DFT results

HSEsol predicts that Mo4MnB2Si (space group Fmmm) (remark: not the ground state) has a DOS within ~0.4 eV of EF of 0.392 states/eV per atom, a spin polarization around the Fermi energy of 23.19 % and a max. atomic spin moment ms of 3.287 μ_B.

HISS gives the (010) triclinic Sn2VBaF8 surface (space group P-1, no. 2) (11.0 Å slab) an ionization potential of 5.1 eV.

r2SCAN meta-GGA predicts that Pt_Pd (site 2 of 5) in tetragonal In3Pd12Hf (space group P4/mmm, no. 123) (sublattice concentration 1/24) has a substitution energy E_sub of 0.0 eV.

DFT (PBEsol) gives the (110) tetragonal AgSc3Mg4 surface (space group P4/mmm, no. 123) (7.4 Å slab) a WF of 3.8 eV.

HSE06 hybrid DFT gives the (010) monoclinic W2ZrHfC4 surface (space group C2/m, no. 12) (6.3 Å slab) a WF of 3.7 eV.

DFT (PBEsol) gives Mo substituting for Sc (site 1 of 2) in Sc2S3 (space group Fddd) (1 in 16) a substitution energy E_sub of 4.0 eV.

HSE12s gives Mg5ZnIn2 (space group C2/m) a DOS within ~0.4 eV of EF of 0.343 states/eV per atom.

r2SCAN+SOC gives the (100) orthorhombic Pd2Mo surface (space group Cmcm, no. 63) (12.3 Å slab) (remark: doubtful: it includes the strain energy of another functional's geometry) a specific surface energy of 2.3 J m⁻².

MS-PBEl predicts that B5PAs3Sb (space group R3m) has an electron effective mass m* of 0.31 mₑ.

DFT (PBEsol) gives neutral Va_Ti in tetragonal Pt6TiMg (space group P4/mmm, no. 123) (32-atom cell, μi = μi(pure element)) a formation enthalpy of 4.9 eV.

r2SCAN meta-GGA predicts that H_O (site 1 of 4) in monoclinic GeTi3O8 (space group P2/m, no. 10) (doped with 6.25% hydrogen) has a cell length a of 4.582 angstrom, a unit-cell parameter b of 2.929 angstrom, a c lattice constant of 9.163 angstrom, an average nearest-neighbor distance at the 3-coordinate dopant site of 2.069 angstrom and a relative variation of the volume per atom of 0.578 %.

HSE06 hybrid DFT gives the (100) surface of SrBe2P2 (space group I4/mmm) (9.1 Å film) an ionization potential of 4.3 eV.

HSE06 hybrid DFT predicts that TlPO3 (space group P21/c) has a theoretical band gap of 5.0 eV.

DFT-LDA predicts that Fe_Cu in rhombohedral Cr3Cu2SbS8 (space group R-3m, no. 166) (sublattice concentration 1/4) has a DOS within ~0.4 eV of EF of 0.473 states/eV per atom, a spin polarization around the Fermi energy of 17.16 %, a total magnetic moment per cell of 19.64 μ_B and a max. atomic spin moment ms of 2.806 μ_B.

r2SCAN meta-GGA predicts that the (001) monoclinic BiGdO4 surface (space group P21/c, no. 14) (7.7 Å slab) has a max. atomic spin moment ms of 6.910 μ_B.

PET-MAD-S 1.6 (machine-learned potential) gives the (11-20) trigonal Rh2Ru surface (space group P-3m1, no. 164) (6.7 Å slab) a specific surface energy of 2.8 J m⁻².